r²SCAN+rVV10 predicts that a-Ge₅₀S₃₁Sb₅Sn₁₄ (remark: a learned potential made the glass) has a density of 4.718 g/cm³, a Young's modulus of 51.0 GPa, a mean coordination of 3.34, a mean bond length of 2.518 Å and a formation energy of -0.0838 eV/atom.

r²SCAN+rVV10 gives amorphous Ta50La44Hf6 oxide (remark: a learned potential made the glass) a density of 7.327 g/cm³, a Young's modulus of 80.7 GPa, a mean coordination of the cations of 6.50, a mean bond length of 2.244 Å and a formation energy of -3.44 eV/atom.

r²SCAN+rVV10 predicts that a-Ge₄₄S₃₀Sb₂₀Sn₆ (remark: a learned potential made the glass) has a density of 4.721 g/cm³, a Young's modulus of 43.9 GPa, a mean coordination of 3.24, a mean bond length of 2.529 Å and a formation energy of -0.0530 eV/atom.

r²SCAN+rVV10 predicts that a-Si₀.₅₁B₀.₄₉OxNy (N/(N+O) = 0.46) (remark: a learned potential made the glass) has a density of 2.264 g/cm³, a Young's modulus of 95.0 GPa, a mean coordination of the cations of 3.48, a mean bond length of 1.572 Å and a formation energy of -1.84 eV/atom.

r²SCAN+rVV10 predicts that a-Si₀.₄B₀.₃₆Al₀.₂₄OxNy (N/(N+O) = 0.3) (remark: a learned potential made the glass) has a density of 2.532 g/cm³, a Young's modulus of 102 GPa, a mean coordination of the cations of 3.67, a mean bond length of 1.636 Å and a formation energy of -2.23 eV/atom.

r²SCAN+rVV10 gives amorphous Si50K29Na21 oxide (remark: a learned potential made the glass) a density of 2.368 g/cm³, a Young's modulus of 40.2 GPa, a mean coordination of the cations of 4.94, a mean bond length of 2.254 Å and a formation energy of -2.70 eV/atom.

r²SCAN+rVV10 predicts that amorphous Al76B24 oxynitride with 24% N (remark: a learned potential made the glass) has a density of 2.943 g/cm³, a Young's modulus of 157 GPa, a mean coordination of the cations of 4.10, a mean bond length of 1.756 Å and a formation energy of -2.57 eV/atom.

r²SCAN+rVV10 gives a-Si₀.₇₇K₀.₁₄Mg₀.₀₉O₁.₇ (remark: a learned potential made the glass) a density of 2.359 g/cm³, a Young's modulus of 58.5 GPa, a mean coordination of the cations of 4.52, a mean bond length of 1.967 Å and a formation energy of -2.93 eV/atom.

r2SCAN gives amorphous B₇Co₈₅Ta₈ alloy (remark: a learned potential made the glass) a density of 9.790 g/cm³, a mean coordination of 12.4, a mean bond length of 2.506 Å and a formation energy of 0.0733 eV/atom.

r²SCAN+rVV10 gives a-Hf₀.₇₁Si₀.₂Al₀.₀₉OxNy (N/(N+O) = 0.5) (remark: a learned potential made the glass) a density of 8.411 g/cm³, a Young's modulus of 167 GPa, a mean coordination of the cations of 5.45, a mean bond length of 2.062 Å and a formation energy of -2.50 eV/atom.

a learned potential predicts that a-La₀.₅Si₀.₂₆Al₀.₂₄O₁.₆₃ has a density of 4.695 g/cm³, a number density of 68.01 atoms/nm³ and a mean coordination of the cations of 5.613.

a learned potential predicts that a-As₂₄Ga₁₁Ge₁₁.₅S₅₃.₅ has a density of 3.266 g/cm³, a number density of 38.45 atoms/nm³ and a mean coordination of 2.754.

r²SCAN+rVV10 predicts that a-Ti₀.₆Bi₀.₄O₁.₈ (remark: a learned potential made the glass) has a density of 6.184 g/cm³, a Young's modulus of 84.4 GPa, a mean coordination of the cations of 5.68, a mean bond length of 2.107 Å and a formation energy of -2.62 eV/atom.

r²SCAN+rVV10 gives a-Ge₂₅Se₃₈Te₃₇ (remark: a learned potential made the glass) a density of 4.795 g/cm³, a Young's modulus of 16.4 GPa, a mean coordination of 2.53, a mean bond length of 2.518 Å and a formation energy of -0.0766 eV/atom.

r²SCAN+rVV10 gives amorphous La51Ti35Nb14 oxide (remark: a learned potential made the glass) a density of 5.434 g/cm³, a Young's modulus of 93.7 GPa, a mean coordination of the cations of 6.56, a mean bond length of 2.279 Å and a formation energy of -3.54 eV/atom.

r2SCAN gives a-B₂₀N₁₅Zr₆₅ (remark: a learned potential made the glass) a density of 6.251 g/cm³, a mean coordination of 10.9, a mean bond length of 2.874 Å and a formation energy of -0.651 eV/atom.